Calculated properties

When the (001) facet of Mg₈Ga (space group I4/mmm, no. 139) (8.8 Å thick layer) is calculated with GGA-PBEsol (remark: doubtful), the density of states within about 0.2 eV of the Fermi level is 0.496 states/eV per atom.
When Mo substituting for Ti in Ti2GaC MAX phase (space group P63/mmc) (1 in 16) is calculated with HSE12, the density of states within about 0.4 eV of the Fermi level is 0.230 states/eV per atom.
We ran r²SCAN on the (110) surface of La2Rh2Au (space group Cmmm) (7.6 Å film) and found that its density of states within about 0.2 eV of the Fermi level is 0.550 states/eV per atom.
We ran SOGGA on the (112̄0) facet of MoRhCo₂ (space group P3m1, no. 156) (8.0 Å thick layer) and found that its work function is 4.28 eV.